Calculated properties

According to DFT (r2SCAN), Cu4Ag3 in C2/m, no. 12 has an imaginary dielectric function ε_2 (interband only) at 3 eV of 5.5 and an imaginary dielectric function ε_2 (interband only) at 5 eV of 4.3.

According to DFT (r2SCAN), Sr4Ca3Pt2 in C2/m, no. 12 has an enthalpy of formation of -0.49 eV atom⁻¹.

At the r²SCAN+rVV10 level, La4InBiO in Cmcm, no. 63 shows a local magnetic moment on In of -0.06 μ_B.

According to DFT (r2SCAN), Fe3Co in Immm, no. 71 has an elastic constant C11 of 298 GPa, an elastic constant C12 of 147 GPa, an elastic constant C13 of 143 GPa, an elastic constant C22 of 369 GPa, an elastic constant C23 of 90.7 GPa and an elastic constant C33 of 310 GPa.

According to DFT (r2SCAN), BaPt2Sn2 in P4/nmm, no. 129 has a Drude plasma frequency of 4.26 eV, an rms electron group velocity at E_F of 5.91 ×10⁵ m/s, a ρ_0 × λ of 16.7 ×10⁻¹⁶ Ω m², a lowest plasma frequency ω_p of 2.84 eV, a Drude plasma energy (maximum over directions) of 4.82 eV and a ρ × λ (best axis) of 12.7 ×10⁻¹⁶ Ω m².

According to DFT (r2SCAN), CaBeB2O5 in P21/c, no. 14 has an elastic constant C44 of 41.9 GPa, an elastic constant C55 of 89.4 GPa, an elastic constant C66 of 97.5 GPa, an elastic constant C15 of -0.8 GPa, an elastic constant C25 of 2.7 GPa and an elastic constant C35 of 12.6 GPa.

According to hybrid DFT (HSE06), RbBa2Cr2F11 in I4/mmm, no. 139 has a calculated minimum direct energy gap of 5.96 eV.

At the DFT (r2SCAN) level, Cs2Sb2B2O7 in P-3m1, no. 164 shows an effective mass of conduction electrons within the a–b plane of 0.49 m0 and a c-axis electron effective mass of 3.9 m0.

According to DFT (r2SCAN), PbGa2Sb2O7 in R32, no. 155 has a calculated minimum direct energy gap of 3.64 eV and a calculated band gap with SOC of 2.98 eV.

According to DFT (r2SCAN), MnPtAuZn in I-4m2, no. 119 has a principal component of the electric field gradient at the manganese site of 0.21 ×10²¹ V/m², a quadrupole asymmetry parameter for manganese of 0.00, a Mn quadrupolar coupling magnitude of 1.69 MHz, a highest Mn NQR frequency of 0.508 MHz, a principal component of the electric field gradient at the zinc site of 0.23 ×10²¹ V/m² and a quadrupole asymmetry parameter for zinc of 0.00.

According to DFT (r2SCAN), Mg3Ir2Al in Fd-3m has a CIELAB lightness of 78, a CIELAB a* of 2, a CIE b* of 0.00 and a CIELAB chroma C* of 2.

According to DFT (r2SCAN), SrAg4Bi2 in R-3m has a principal component of the electric field gradient at the strontium site of -1.21 ×10²¹ V/m², a quadrupole asymmetry parameter for strontium of 0.00, a Sr quadrupolar coupling magnitude of 8.89 MHz, a highest Sr NQR frequency of 1.48 MHz, a principal component of the electric field gradient at the bismuth site of 8.72 ×10²¹ V/m² and a quadrupole asymmetry parameter for bismuth of 0.00.

According to r²SCAN+rVV10, LiCuZrTe3 in C2/m has a ⟨q_Bader⟩(Li) of 0.88 e, a ⟨q_Bader⟩(Cu) of 0.11 e, a ⟨q_Bader⟩(Zr) of 1.75 e and a ⟨q_Bader⟩(Te) of -0.91 e.

At the r²SCAN+rVV10 level, CuMgInTe3 in Cm, no. 8 shows an electron density-of-states effective mass of 0.13 m0, a conduction-band effective DOS at 300 K of 1.2e+18 cm^-3, a CB1–CB2 separation of 1.60 eV, a hole effective mass of 0.55 m0, a m_h* (DOS) of 1.3 m0 and an effective valence band density of states (300 K) of 3.6e+19 cm^-3.

At the DFT (r2SCAN) level, Mn3Co in Cmcm, no. 63 shows a volume-normalized absorption cross section of a small nanosphere in water (400–700 nm) of 9.8 μm²/μm³ and a volume-normalized absorption cross section of a small nanosphere in water (700–1350 nm) of 4.0 μm²/μm³.

At the DFT (r2SCAN) level, Pd15Sn4Te in P4/mmm shows a calculated band gap with SOC of 0.00 eV.

At the DFT (r2SCAN) level, PtInSn in F-43m shows a wavelength of the dip in reflectivity of 600 nm and a dip reflectance of 45 %.

According to r²SCAN+rVV10, Ta2PtS6 in C2/m has a cell volume per atom of 19.5 A^3/atom.

According to r²SCAN+U, AgBiNiF6 in P-31c has a ⟨q_Bader⟩(Ag) of 0.82 e, a ⟨q_Bader⟩(Bi) of 2.25 e, a ⟨q_Bader⟩(Ni) of 1.48 e and a ⟨q_Bader⟩(F) of -0.76 e.

According to DFT (r2SCAN), V4W5Mo4 in C2/m has an orbital-resolved DOS at E_F for V 3d (eV⁻¹ per V atom) of 0.54, an orbital-resolved DOS at E_F for W 5d (eV⁻¹ per W atom) of 0.29 and an orbital-resolved DOS at E_F for Mo 4d (eV⁻¹ per Mo atom) of 0.31.

At the DFT (r2SCAN) level, NbPd2Pt3 in P21/m, no. 11 shows a ρλ along the worst axis of 16.4 ×10⁻¹⁶ Ω m².

According to DFT (r2SCAN), Ca3IrIn in Fmmm has a CIELAB lightness of 80, a CIELAB a* of -1, a CIE b* of 10 and a CIELAB chroma C* of 10.

According to DFT (r2SCAN), Ni4PdAlP in P4/mmm, no. 123 has an elastic constant C11 of 302 GPa, an elastic constant C12 of 169 GPa, an elastic constant C13 of 136 GPa, an elastic constant C33 of 328 GPa, an elastic constant C44 of 104 GPa and an elastic constant C66 of 123 GPa.

At the r²SCAN+rVV10 level, (C2H6OS)(CHBr3) in Cc, no. 9 shows a n(C 2p) per atom summed over filled states of 3.1, a carbon 2p band centre (filled states only, valence band top at zero) of -5.20 eV, a n(H 1s) per atom summed over filled states of 0.6, a hydrogen 1s band centre (filled states only, valence band top at zero) of -5.44 eV, a n(O 2p) per atom summed over filled states of 4.8 and an oxygen 2p band centre (filled states only, valence band top at zero) of -2.64 eV.